ωB97X-D3(BJ) gives the product complex of the gas-phase protolysis Rh(acac)(cod) + N2H4 → Rh(NH2NH)(cod) + Hacac (singlet; Hacac: acetylacetone (enol), acac: acetylacetonate, cod: 1,5-cyclooctadiene) an entropy at 298 K and 1 bar relative to the separated reactants of -162.1 J/(mol K) and a total Hirshfeld charge on the first reactant's atoms of -0.11 e.

ωB97X-D3(BJ) predicts that an intermediate complex in the ligand exchange RhCl3 + Al(CH3)3 → Rh(CH3)Cl2 + Al(CH3)2Cl in the gas phase (singlet spin state, has both the bonds the reaction breaks and those it forms, lies off the path) (remark: a ground state's spin is unsure) has an entropy at 298 K and 1 bar relative to the separated reactants of -197.8 J/(mol K).

ωB97X-D3(BJ) gives the exit-channel complex of the gas-phase RhCl(CO)2 + Zn(C2H5)2 → Rh(C2H5)(CO)2 + Zn(C2H5)Cl ligand exchange (multiplicity: singlet) an entropy at 298 K and 1 bar relative to the separated reactants of -184.0 J/(mol K), a Rh-Zn distance (additional bond between the two reactants) of 2.49 Å, a Rh-Zn Mayer bond order (additional bond between the two reactants) of 0.29 and a total Hirshfeld charge on the first reactant's atoms of -0.07 e.

ωB97X-D3(BJ) predicts that the reactant complex of the gas-phase oxidative addition Co(CO)3 + Si2H6 → Co(SiH3)2(CO)3 (doublet) has an entropy at 298 K and 1 bar relative to the separated reactants of -141.7 J/(mol K), a Co-H distance (additional bond between the two reactants) of 1.57 Å, a Co-H Mayer bond order (additional bond between the two reactants) of 0.41, a total Hirshfeld charge on the first reactant's atoms of 0.04 e and a net spin population on the first reactant's atoms of 0.97.

ωB97X-D3(BJ) predicts that the reactant complex of the gas-phase oxidative addition CuCp + Si2H6 → Cu(SiH3)2Cp (multiplicity: singlet) has an entropy at 298 K and 1 bar relative to the separated reactants of -139.0 J/(mol K), a Cu-H distance (additional bond between the two reactants) of 1.56 Å, a Cu-H Mayer bond order (additional bond between the two reactants) of 0.43 and a total Hirshfeld charge on the first reactant's atoms of 0.04 e.

ωB97X-D3(BJ) predicts that the reactant complex of the gas-phase reaction HfCpCl3 + Si(OCH3)(OSiH3)3 → Hf(CH3O)Cl3 + Si(OSiH3)3(cyclo[CHCHCHCHCH]) (singlet; second reactant: a molecular model of a methoxy group; surface modeled: silica) has an entropy at 298 K and 1 bar relative to the separated reactants of -242.5 J/(mol K) and a total Hirshfeld charge on the first reactant's atoms of -0.17 e.

ωB97X-D3(BJ) predicts that the reactant complex of the gas-phase abstraction Al(CH3CH(CH3)O)(CH3)2 + OH → Al(CH3C(CH3)O)(CH3)2 + H2O (doublet spin state) has an entropy at 298 K and 1 bar relative to the separated reactants of -139.5 J/(mol K), a Al-O distance (additional bond between the two reactants) of 1.72 Å, a Al-O Mayer bond order (additional bond between the two reactants) of 1.17, a total Hirshfeld charge on the first reactant's atoms of 0.26 e and a net spin population on the first reactant's atoms of 0.98.

ωB97X-D3(BJ) predicts that the product complex of the gas-phase silylation Ru(Me-amd)2(CO)2 + SiH4 → Ru(Me-amd)(SiH3)(CO)2 + HMe-amd (singlet; HMe-amd: N,N'-dimethylacetamidine, Me-amd: N,N'-dimethylacetamidinate) has an entropy at 298 K and 1 bar relative to the separated reactants of -161.2 J/(mol K) and a total Hirshfeld charge on the first reactant's atoms of 0.12 e.

ωB97X-D3(BJ) gives the reactant complex of the gas-phase reaction HfCpCl3 + SiH3OSiOSiH3 → Hf(SiCl(OSiH3)2)CpCl2 (singlet; second reactant: a molecular model of a twofold Si, which is a silylene; surface modeled: silica) an entropy at 298 K and 1 bar relative to the separated reactants of -220.2 J/(mol K), a Hf-O distance (additional bond between the two reactants) of 2.19 Å, a Hf-O Mayer bond order (additional bond between the two reactants) of 0.42 and a total Hirshfeld charge on the first reactant's atoms of 0.07 e.

ωB97X-D3(BJ) gives an intermediate complex in the ligand exchange CuCl + Al(C2H5)3 → Cu(C2H5) + Al(C2H5)2Cl in the gas phase (singlet state, after bond formation but before bond cleavage) an entropy at 298 K and 1 bar relative to the separated reactants of -163.1 J/(mol K), a Cu-Al distance (additional bond between the two reactants) of 2.36 Å, a Cu-Al Mayer bond order (additional bond between the two reactants) of 0.24 and a total Hirshfeld charge on the first reactant's atoms of 0.16 e.

ωB97X-D3(BJ) predicts that the reactant complex of the gas-phase reaction Hf(CH3)2Cp2 + Si(OH)2(OSiH3)2 → Hf(OSi(OH)(OSiH3)2)(CH3)Cp2 + CH4 (singlet; second reactant: a molecular model of a geminal silanol; surface modeled: silica) has an entropy at 298 K and 1 bar relative to the separated reactants of -199.6 J/(mol K) and a total Hirshfeld charge on the first reactant's atoms of 0.05 e.

ωB97X-D3(BJ) predicts that the entrance complex for the WO2Cl + HCl abstraction channel of the gas-phase H + WO2Cl2 reaction (doublet spin state) has an entropy at 298 K and 1 bar relative to the separated reactants of -63.4 J/(mol K), a total Hirshfeld charge on the first reactant's atoms of -0.03 e and a net spin population on the first reactant's atoms of 0.06.

ωB97X-D3(BJ) predicts that the precursor complex for gas-phase conversion of SiCl3(CH2CH2CH3) and Si(NH2)(OSiH3)3 into SiCl2(NH2)(CH2CH2CH3) and SiCl(OSiH3)3 (singlet; second reactant: a molecular model of an amino group on oxide; surface modeled: silicon oxynitride) has an entropy at 298 K and 1 bar relative to the separated reactants of -193.5 J/(mol K) and a total Hirshfeld charge on the first reactant's atoms of 0.07 e.

ωB97X-D3(BJ) gives the reactant complex of the gas-phase abstraction Ni(tmeda)Cl2 + H → Ni(tmeda)Cl + HCl (doublet; tmeda: tetramethylethylenediamine) an entropy at 298 K and 1 bar relative to the separated reactants of -115.6 J/(mol K), a Ni-H distance (additional bond between the two reactants) of 1.41 Å, a Ni-H Mayer bond order (additional bond between the two reactants) of 0.80, a total Hirshfeld charge on the first reactant's atoms of -0.02 e and a net spin population on the first reactant's atoms of 1.10.

ωB97X-D3(BJ) gives the reactant complex of the gas-phase reaction Ru(tmm)(CO)2 + C6H5OH → RuH(OC6H5)(tmm)(CO)2 (singlet; second reactant: a molecular model of a phenolic hydroxyl; surface modeled: an oxidised carbon mask, or a resist; tmm: trimethylenemethane) an entropy at 298 K and 1 bar relative to the separated reactants of -181.7 J/(mol K), a Ru-C distance (shorter additional bond between the two reactants) of 2.45 Å, a Ru-C Mayer bond order (shorter additional bond between the two reactants) of 0.29, a Ru-C distance (longer additional bond between the two reactants) of 2.50 Å, a Ru-C Mayer bond order (longer additional bond between the two reactants) of 0.25 and a total Hirshfeld charge on the first reactant's atoms of -0.09 e.

ωB97X-D3(BJ) gives an intermediate in the insertion MoOCl3(g) + SiCl2(g) → MoO(SiCl3)Cl2(g) (doublet, with both the old and the new bonds) an entropy at 298 K and 1 bar relative to the separated reactants of -180.3 J/(mol K), a total Hirshfeld charge on the first reactant's atoms of -0.12 e and a net spin population on the first reactant's atoms of 0.97.

ωB97X-D3(BJ) predicts that an intermediate of the gas-phase reaction HfCpCl3 + SiH3OSiOSiH3 → Hf(SiCl(OSiH3)2)CpCl2 (singlet, with both the old and the new bonds; second reactant: a molecular model of a twofold Si, which is a silylene; surface modeled: silica) has an entropy at 298 K and 1 bar relative to the separated reactants of -227.4 J/(mol K), a Hf-O distance (shorter additional bond between the two reactants) of 2.25 Å, a Hf-O Mayer bond order (shorter additional bond between the two reactants) of 0.35, a Hf-O distance (longer additional bond between the two reactants) of 2.28 Å, a Hf-O Mayer bond order (longer additional bond between the two reactants) of 0.32 and a total Hirshfeld charge on the first reactant's atoms of 0.04 e.

ωB97X-D3(BJ) gives the gas-phase NbF5 + SiCl3 abstraction product complex before separation into NbF4 and SiCl3F (doublet spin state) an entropy at 298 K and 1 bar relative to the separated reactants of -136.2 J/(mol K), a total Hirshfeld charge on the first reactant's atoms of -0.26 e and a net spin population on the first reactant's atoms of 1.00.

ωB97X-D3(BJ) gives the reactant adduct of the vapor-phase abstraction step CoCl2 + SiH3 → CoCl + SiH3Cl (on the triplet surface) an entropy at 298 K and 1 bar relative to the separated reactants of -131.3 J/(mol K), a Co-Si distance (additional bond between the two reactants) of 2.34 Å, a Co-Si Mayer bond order (additional bond between the two reactants) of 0.70, a total Hirshfeld charge on the first reactant's atoms of -0.14 e and a net spin population on the first reactant's atoms of 2.18.

ωB97X-D3(BJ) predicts that the entrance complex for the MoBr3 + HBr abstraction channel of the gas-phase H + MoBr4 reaction (quartet state) has an entropy at 298 K and 1 bar relative to the separated reactants of -81.3 J/(mol K), a Mo-H distance (additional bond between the two reactants) of 1.83 Å, a Mo-H Mayer bond order (additional bond between the two reactants) of 0.49, a total Hirshfeld charge on the first reactant's atoms of -0.03 e and a net spin population on the first reactant's atoms of 2.73.

ωB97X-D3(BJ) gives an intermediate complex in the ligand exchange HfCl4 + BH3 → HfHCl3 + BH2Cl in the gas phase (singlet state, after bond formation but before bond cleavage) an entropy at 298 K and 1 bar relative to the separated reactants of -137.2 J/(mol K), a Hf-B distance (additional bond between the two reactants) of 2.41 Å, a Hf-B Mayer bond order (additional bond between the two reactants) of 0.34, a Hf-H distance (additional bond between the two reactants) of 2.17 Å, a Hf-H Mayer bond order (additional bond between the two reactants) of 0.25 and a total Hirshfeld charge on the first reactant's atoms of 0.10 e.

ωB97X-D3(BJ) gives the reactant complex of the gas-phase reaction Ru(chd)(CO)2 + Si(OOH)(OSiH3)3 → RuH(OOSi(OSiH3)3)(chd)(CO)2 (singlet; second reactant: a molecular model of a hydroperoxide; surface modeled: silica; chd: 1,3-cyclohexadiene) an entropy at 298 K and 1 bar relative to the separated reactants of -219.1 J/(mol K), a Ru-Si distance (additional bond between the two reactants) of 2.38 Å, a Ru-Si Mayer bond order (additional bond between the two reactants) of 0.74, a Ru-H distance (additional bond between the two reactants) of 1.64 Å, a Ru-H Mayer bond order (additional bond between the two reactants) of 0.57 and a total Hirshfeld charge on the first reactant's atoms of 0.21 e.

ωB97X-D3(BJ) predicts that the product complex of the gas-phase ligand exchange Si(OCH3)4 + AlH3 → SiH(OCH3)3 + AlH2(CH3O) (singlet) has an entropy at 298 K and 1 bar relative to the separated reactants of -167.6 J/(mol K), a O-Al distance (additional bond between the two reactants) of 1.86 Å, a O-Al Mayer bond order (additional bond between the two reactants) of 0.60 and a total Hirshfeld charge on the first reactant's atoms of 0.04 e.

ωB97X-D3(BJ) gives the product complex of the gas-phase reaction Hf(CH3O)(MeCp)2(CH3) + C6H5OH → Hf(OC6H5)(MeCp)2(CH3) + CH3OH (singlet; second reactant: a molecular model of a phenolic hydroxyl; surface modeled: an oxidised carbon mask, or a resist) an entropy at 298 K and 1 bar relative to the separated reactants of -185.0 J/(mol K) and a total Hirshfeld charge on the first reactant's atoms of 0.10 e.